Calculated properties

vdW-DF-C09 gives monoclinic ordered TiSi₀.₈₇₅Ge₀.₁₂₅ (P2/m) (uniaxial strain ∥ [100]: +1.2%) a DOS within ~0.4 eV of EF of 0.594 states/eV per atom.
r2SCAN gives trigonal TiWAlC (P3̄m1) a DOS within ~0.4 eV of EF of 0.336 states/eV per atom.
r2SCAN gives orthorhombic W₂MoReS₈ (Pmm2) (uniaxial strain ∥ [100]: +1.5%) a DOS within ~0.4 eV of EF of 0.229 states/eV per atom.
r2SCAN gives hexagonal MoP₂ (P6₃/mmc) a DOS within ~0.4 eV of EF of 0.716 states/eV per atom.
revTPSS gives hexagonal NbRu₄MoC₆ (P6̄m2) a DOS within ~0.4 eV of EF of 0.517 states/eV per atom.
LDA gives orthorhombic NbSnReWS₈ (Pmm2) a DOS within ~0.4 eV of EF of 0.371 states/eV per atom.
rVV10 gives monoclinic Au₃AlGa₂S₃Se₃ (Cm) a DOS within ~0.4 eV of EF of 0.241 states/eV per atom.
revPBE gives trigonal InBiSe (P3m1) a DOS within ~0.4 eV of EF of 0.540 states/eV per atom.
PBEsol gives orthorhombic CoNi₇Al₈ (Pmmm) (+0.5% (001) biaxial strain) a DOS within ~0.4 eV of EF of 0.479 states/eV per atom, a spin polarization around the Fermi energy of -2.36 % and a largest local magnetic moment (spin contribution) of 0.407 μ_B.
PBE predicts that W6Cr7 (R-3m) (remark: doubtful: the average over energy may be far from the value at the Fermi level itself, and can even change the other way) has a DOS within ~0.4 eV of EF of 1.064 states/eV per atom.
RPBE predicts that monoclinic Hf₅NbC₆ (C2/m) has a DOS within ~0.4 eV of EF of 0.182 states/eV per atom.
PBE gives Co6TiSiGe5 (P6mm) (+1.5% uniaxial strain along [0001], other dimensions held) a DOS within ~0.4 eV of EF of 0.759 states/eV per atom, a spin polarization around the Fermi energy of -1.30 % and a largest local magnetic moment (spin contribution) of 0.238 μ_B.
LDA gives monoclinic ordered Sn₀.₄₃₇₅Ge₀.₁₈₇₅Si₀.₃₇₅ (Pm) (+3% biaxial (010) strain at constant perpendicular cell length) a DOS within ~0.4 eV of EF of 0.176 states/eV per atom.
PBEsol gives trigonal Co₃Al (P3̄m1) a DOS within ~0.4 eV of EF of 1.002 states/eV per atom and a largest local magnetic moment (spin contribution) of 1.659 μ_B.
PW91 predicts that hexagonal Fe₃TlS₃ (P6₃/m) has a DOS within ~0.4 eV of EF of 0.520 states/eV per atom, a spin polarization around the Fermi energy of 9.25 % and a largest local magnetic moment (spin contribution) of 1.956 μ_B.
LDA (VWN) gives HfAg3 (P63/mmc) a DOS within ~0.4 eV of EF of 0.946 states/eV per atom.
PBEsol predicts that orthorhombic WRe₃B₈ (Imm2) has a DOS within ~0.4 eV of EF of 0.259 states/eV per atom.
r2SCAN gives In10GaSn (C2) (+2.4% biaxial strain in the (001) plane) a DOS within ~0.4 eV of EF of 0.479 states/eV per atom.
r2SCAN gives BaCuF4 (Cmc21) (-2% uniaxial strain along [100]) a DOS within ~0.4 eV of EF of 0.342 states/eV per atom.
PBEsol predicts that trigonal HfZr₃Ti₂N₆ (P3̄m1) (uniaxial strain ∥ [112̄0]: +3%, transverse dimensions constant) has a DOS within ~0.4 eV of EF of 0.356 states/eV per atom, a strain energy per atom of 13.79 meV per atom and a σ (uniaxial, tension positive) of 13.27 GPa.
r2SCAN predicts that WHf2ZrS5Se3 (Pm) has a DOS within ~0.4 eV of EF of 0.294 states/eV per atom.
LAK predicts that orthorhombic Nb₃VO₈ (Cmmm) has a DOS within ~0.4 eV of EF of 0.239 states/eV per atom, a spin polarization around the Fermi energy of 71.80 % and a largest local magnetic moment (spin contribution) of 2.219 μ_B.
PBE gives trigonal PbSiGe₂ (P3m1) (-1.6% (0001) biaxial strain) a DOS within ~0.4 eV of EF of 0.206 states/eV per atom, a strain energy per atom of 4.336 meV per atom and a mean in-plane stress σ∥ (positive = tensile) of -1.591 GPa.
PBEsol predicts that orthorhombic Mo₅B₆ (Cmmm) (+3% biaxial (001) strain at constant perpendicular cell length) (remark: doubtful: the average over energy may be far from the value at the Fermi level itself, and can even change the other way) has a DOS within ~0.4 eV of EF of 0.429 states/eV per atom.
vdW-DF predicts that monoclinic HfTaC₂ (P2/m) (uniaxial strain ∥ [100]: +1.2%) has a DOS within ~0.4 eV of EF of 0.266 states/eV per atom, a strain energy per atom of 2.539 meV per atom and a σ (uniaxial, tension positive) of 5.450 GPa.
RPBE gives Si3NbSe8 (Pm-3m) (at 4.5 GPa) a DOS within ~0.4 eV of EF of 0.534 states/eV per atom.
r2SCAN gives orthorhombic Zr₅TiN₆ (Pmmm) a DOS within ~0.4 eV of EF of 0.348 states/eV per atom.
PBE gives VMo3Ge4Si4 (Imm2) (-1.2% biaxial strain in the (001) plane) a DOS within ~0.4 eV of EF of 0.294 states/eV per atom, a strain energy per atom of 5.216 meV per atom and a mean in-plane stress σ∥ (positive = tensile) of -4.885 GPa.
SCAN gives hexagonal ZnCo₆P₄ (P6̄m2) a DOS within ~0.4 eV of EF of 0.545 states/eV per atom.
r2SCAN gives monoclinic ordered MoSi₀.₅Ge₁.₅ (Pm) (+3% biaxial (001) strain at constant perpendicular cell length) a DOS within ~0.4 eV of EF of 0.122 states/eV per atom, a strain energy per atom of 32.27 meV per atom and a mean in-plane stress σ∥ (positive = tensile) of 10.69 GPa.
PBE predicts that cubic Mo₄AlSe₈ (F4̄3m) (remark: doubtful) has a DOS within ~0.4 eV of EF of 0.373 states/eV per atom and a spin polarization around the Fermi energy of -25.25 %.
TPSS predicts that Ba2Au3Sb3O8 (R32) has a DOS within ~0.4 eV of EF of 0.371 states/eV per atom.